DFT results

When a defect pair of a sulfur dopant on a nitrogen site and a nitrogen vacancy (SN–VN) in gallium nitride (GaN) (net spin 1 μB at charge +1 and 0 μB at charge 0) is calculated with HSE06 hybrid DFT, the mass-weighted atomic displacement between the relaxed +1 and 0 charge states is 2.62 amu^½ Å and the maximum ionic displacement between the +1 and 0 charge states is 0.17 Å. When interstitial N in monoclinic ZrO2 in P21/c (net spin 1 μB at charge 0 and 0 μB at charge -1, in a metastable form at charge 0) is calculated with r2SCAN meta-GGA (remark: one charge is never the lowest (negative U)), the mass-weighted atomic displacement between the relaxed 0 and -1 charge states is 3.19 amu^½ Å and the maximum ionic displacement between the 0 and -1 charge states is 0.36 Å. When an iridium dopant on an aluminum site (IrAl) in aluminum nitride (AlN) (net spin 1 μB at charge -3 and 0 μB at charge -4) is calculated with HSE06 hybrid DFT (remark: an unsure charge correction), the mass-weighted atomic displacement between the relaxed -3 and -4 charge states is 4.69 amu^½ Å and the maximum ionic displacement between the -3 and -4 charge states is 0.29 Å. When a defect pair of a fluorine dopant on an oxygen site and a gallium vacancy (FO–VGa) in monoclinic Ga<sub>2</sub>O<sub>3</sub> (on the Ga site with 4 O neighbours at a mean 1.84 Å and the O site with 3 Ga neighbours at a mean 1.91 Å, net spin 1 μB at charge -1 and 0 μB at charge -2, in a metastable form at charge -2) is calculated with r2SCAN meta-GGA, the mass-weighted atomic displacement between the relaxed -1 and -2 charge states is 2.32 amu^½ Å and the maximum ionic displacement between the -1 and -2 charge states is 0.17 Å. We ran HISS on a defect pair of a zinc dopant on a gallium site and a gallium vacancy (ZnGa–VGa) in gallium arsenide (GaAs) (net spin 0 μB at charge -2 and 1 μB at charge -3) (remark: the same atoms are lower as another defect; the spin is unsure; the pair isn't bound at some charges) and found that its mass-weighted atomic displacement between the relaxed -2 and -3 charge states is 10.70 amu^½ Å and its maximum ionic displacement between the -2 and -3 charge states is 0.97 Å. We ran HISS on a silver dopant on a zinc site (AgZn) in sphalerite (ZnS) (net spin 2 μB at charge +1 and 1 μB at charge 0) and found that its mass-weighted atomic displacement between the relaxed +1 and 0 charge states is 2.18 amu^½ Å and its maximum ionic displacement between the +1 and 0 charge states is 0.09 Å. When interstitial oxygen near the interface between amorphous ZrO<sub>2</sub> and the underlying amorphous Al<sub>2</sub>O<sub>3</sub> (4.9 Å into the amorphous Al2O3 from interface 1, bonded to 2 Al + 1 O at charge +2, bonded to 4 Al at charge -2) is calculated with HSE06 hybrid DFT (remark: one site in one model; includes a wider rearrangement of the stack; this method missed its lab check; includes rebonding), the ΔQ between the relaxed geometries of charge states 0 and -2 is 22.2 amu^½ Å. When a carbon dopant on a sulfur site (CS) in 2H-WS<sub>2</sub> in P6<sub>3</sub>/mmc (net spin 0 μB at charge 0 and 1 μB at charge -1) is calculated with HSE06 hybrid DFT, the mass-weighted atomic displacement between the relaxed 0 and -1 charge states is 0.92 amu^½ Å and the maximum ionic displacement between the 0 and -1 charge states is 0.11 Å. When a defect pair of an aluminum dopant on a hafnium site and an aluminum dopant on a hafnium site (AlHf–AlHf) in monoclinic HfO<sub>2</sub> in P2<sub>1</sub>/c (net spin 0 μB at charge 0 and 1 μB at charge -1, in a metastable form at charge -1) is calculated with HSE06 hybrid DFT (remark: one charge is never the lowest (negative U)), the mass-weighted atomic displacement between the relaxed 0 and -1 charge states is 4.54 amu^½ Å and the maximum ionic displacement between the 0 and -1 charge states is 0.48 Å. When a defect pair of an oxygen interstitial and an oxygen interstitial (O<sub>i</sub>–O<sub>i</sub>) in beta-Si<sub>3</sub>N<sub>4</sub> in P6<sub>3</sub>/m (net spin 0 μB at charge -2 and 1 μB at charge -3, in a metastable form at charge -2) is calculated with DD-r2SCAN (remark: one charge is never the lowest (negative U); the pair isn't bound at some charges), the mass-weighted atomic displacement between the relaxed -2 and -3 charge states is 4.12 amu^½ Å and the maximum ionic displacement between the -2 and -3 charge states is 0.50 Å. When In_Hf point defect close to the interface of amorphous HfO<sub>2</sub> on amorphous InGaZnO<sub>4</sub> (2.1 Å into the amorphous HfO2 from interface 1, at a site bonded to 7 O) is calculated with HSE06 hybrid DFT (remark: one site in one model; a metastable level; involves a charge at which the stack's own anions bond to each other; this method missed its lab check; includes rebonding), the ΔQ between the relaxed geometries of charge states +1 and 0 is 14.5 amu^½ Å. We ran HSE06 hybrid DFT on Re on Mg's site in MgO in Fm-3m (net spin 2 μB at charge +3 and 3 μB at charge +2) and found that its mass-weighted atomic displacement between the relaxed +3 and +2 charge states is 1.04 amu^½ Å and its maximum ionic displacement between the +3 and +2 charge states is 0.09 Å. When an As vacancy near the interface of Al<sub>2</sub>O<sub>3</sub> on cation-terminated In<sub>0.5</sub>Ga<sub>0.5</sub>As(001) (7.9 Å into the In0.5Ga0.5As from interface 1, the upper cation-terminated (001) face of In0.5Ga0.5As against Al2O3, at a site bonded to 2 Ga + 2 In) is calculated with HSE06 hybrid DFT (remark: one site in one model; one charge is only metastable; the defect moves or rebonds away from this site; not converged with the cell's size; this method missed its lab check; includes rebonding), the ΔQ between the relaxed geometries of charge states -1 and -3 is 13.8 amu^½ Å. When a vanadium dopant on a titanium site in tetragonal SrTiO<sub>3</sub> (net spin 1 μB at charge 0 and 2 μB at charge -1) is calculated with HISS (remark: depends on the cell's size; may include a distortion of the host itself), the mass-weighted atomic displacement between the relaxed 0 and -1 charge states is 2.69 amu^½ Å and the maximum ionic displacement between the 0 and -1 charge states is 0.24 Å. We ran HSE06 hybrid DFT on interstitial O near the interface of orthorhombic HfO2(100) on amorphous SiO2 (5.6 Å into the orthorhombic HfO2 from interface 2, bonded to 3 Hf + 1 O at charge 0, bonded to 3 Hf at charge -2) (remark: one site in one model; this method missed its lab check; includes rebonding) and found that its ΔQ between the relaxed geometries of charge states 0 and -2 is 7.8 amu^½ Å. When a nitrogen dopant on an oxygen site (NO) in hexagonal La<sub>2</sub>O<sub>3</sub> (net spin 0 μB at charge +1 and 1 μB at charge 0, in a metastable form at charge 0) is calculated with r2SCAN meta-GGA (remark: one charge is never the lowest (negative U)), the mass-weighted atomic displacement between the relaxed +1 and 0 charge states is 4.10 amu^½ Å and the maximum ionic displacement between the +1 and 0 charge states is 0.37 Å.